formula, space group, method, longest B–X distance (X = first-shell neighbor) [Å]
Ni6CoFeB4, #38, r2SCAN, 2.196